First-principles data

crystal & system & method & remark & result \\
\hline
bare Cu(111) & reaction C4H11O3Si* → C4H9* + H2O3Si* at a full inhibitor layer of butyltrihydroxysilane (bound by Si(nBu)(OH)3 → SiC4H11O3* + ½ H2; 5.4 per nm²), 1.48 nm² cell & r2SCAN+rVV10 & the reference surface relaxed to a lower form & Bader charge of the reacting Cu atom at the transition state 0.06 e; Bader charge of the reacting Si atom at the transition state 2.98 e; Bader charge of the reacting C atom at the transition state -0.15 e \\
amorphous HfO2 with 6.7 OH/nm² & reaction O-H* + HfCpCl3 → O-Hf(C5H5)Cl2* + HCl (HfCpCl3 = trichloro(cyclopentadienyl)hafnium) at a full inhibitor layer of acetic acid (bound by AcOH + OH* → C2H3O2* + H2O; 6.7 per nm²), less one molecule per cell,, 1.19 nm² cell & optB88-vdW//r2SCAN+rVV10 & not checked against measurements; a surface atom is drawn up, over an unknown barrier; one patch of a glass that a learned potential made & reaction energy (from the separated reactants to the adsorbed products) 0.50 eV; reaction energy (from the separated reactants to the separated products) 0.88 eV \\
β-Si3N4(0001) with 6.0 OH and 6.0 NH per nm², carrying the product of O-H* + Ru(cymene)(chd) → O-Ru(cymene)(chd·H)* & reaction Ru(cymene)(chd·H)* + H2 → Ru(chd·H)(H2)* + cymene, 1.50 nm² cell & optB88-vdW//r2SCAN+rVV10 & not checked against measurements; a lower path may exist; from a constrained structure, not a true saddle; the slab has a lower form & activation barrier (from the adsorbed state) 1.50 eV; transition-state energy (relative to the separated reactants) 1.37 eV \\
a-SiO2/O-Mo(PhEt)(PhEt·H)* with 4.1 OH nm⁻², formed via O-H* + Mo(PhEt)2 → O-Mo(PhEt)(PhEt·H)* & reaction Mo(PhEt)(PhEt·H)* + H2 → MoH(PhEt)(PhEt·H)* + H* (with that H on an atom that held the fragment, and then MoC16H22 leaves to the gas), 1.45 nm² cell, gas at 10 Pa & transition-state theory on rev-vdW-DF2//r2SCAN+rVV10 & not checked against measurements; a lower path may exist; an approximate top, which may be no true saddle; one patch of a glass that a learned potential made; the precursor's own reaction is doubtful; the saddle covers only part of the step; the slab has a lower form & Arrhenius activation energy of the reaction from the adsorbed state (250 °C) 0.96 eV; log10 of the rate constant of the reaction from the adsorbed state in s⁻¹ (250 °C) 1.8; log10 of the reverse rate constant in s⁻¹ (250 °C) 5.0; log10 of the reaction probability per collision (250 °C) -11.1 \\
W(110) (clean surface) & reaction HfCp2Cl2 → C10H9Cl2Hf* + H* (by C-H scission; HfCp2Cl2 = dichlorobis(cyclopentadienyl)hafnium) at a full inhibitor layer of butanethiol (bound by BuSH → C4H9S* + ½ H2; 6.1 per nm²), 1.48 nm² cell, gas at 10 Pa & transition-state theory on r2SCAN+rVV10 & not checked against measurements; from a constrained structure, not a true saddle; the inhibitors move aside, over an unknown barrier; with estimated vibrations & log10 of the prefactor of the reaction from the adsorbed state in s⁻¹ (250 °C) 12.0; log10 of the rate constant of the reaction from the adsorbed state in s⁻¹ (250 °C) -51.9 \\
bare TiN(100) & reaction [C2H6N]* + RuCpEt(CO)2 → [C2H6N]Ru(C5H5)Et(CO)* + CO (RuCpEt(CO)2 = dicarbonyl(cyclopentadienyl)(ethyl)ruthenium) at a full inhibitor layer of bis(dimethylamino)dimethylsilane (bound by SiMe2(NMe2)2 → SiC4H12N* + C2H6N*; 1.1 per nm²), 1.78 nm² cell & r2SCAN+rVV10 & not checked against measurements; an unconfirmed saddle; its electronic state is in doubt & transition-state energy (relative to the separated reactants) 1.67 eV; activation barrier (from the adsorbed state) 2.50 eV \\
Si(100)-(2×1), with one OH and one H on each dimer, and every OH on the same side of the row & tricarbonyl(trimethylenemethane)ruthenium adsorbed, 1.18 nm² cell & transition-state theory on ωB97M-V//r2SCAN+rVV10 & not checked against measurements & Arrhenius activation energy of molecular desorption (250 °C) 0.49 eV; log10 of the rate constant of molecular desorption in s⁻¹ (150 °C) 11.4; log10 of the rate constant of molecular desorption in s⁻¹ (250 °C) 12.6 \\
Ru(0001) (clean surface) & reaction [C6H5O]* + Ru(tmm)(CO)3 → [C6H5O]Ru(tmm)(CO)2* + CO (Ru(tmm)(CO)3 = tricarbonyl(trimethylenemethane)ruthenium) at a full inhibitor layer of phenol (bound by phenol → C6H5O* + ½ H2; 2.5 per nm²), 1.57 nm² cell & r2SCAN+rVV10 & not checked against measurements & transition-state energy (relative to the separated reactants) 1.21 eV; activation barrier (from the adsorbed state) 1.83 eV; reaction energy (from the separated reactants to the adsorbed products) 0.73 eV; reaction energy (from the separated reactants to the separated products) 0.92 eV \\
Mo(110) (clean surface) & reaction MoO2Cl2 → MoOCl2* + O* at a full inhibitor layer of octylphosphonic acid (bound by OctPO3H2 → PC8H18O3* + ½ H2; 5.9 per nm²), 1.54 nm² cell, gas at 10 Pa & transition-state theory on r2SCAN+rVV10 & not checked against measurements; a structure isn't fully relaxed; from a constrained structure, not a true saddle; the final products' energy is unknown; the inhibitors move aside, over an unknown barrier; with estimated vibrations & log10 of the net rate per site in s⁻¹, ignoring competing reactions (250 °C) -34.5; log10 of the net rate per site in s⁻¹, ignoring competing reactions (400 °C) -27.1; log10 of the net rate per site in s⁻¹, ignoring competing reactions (550 °C) -22.3 \\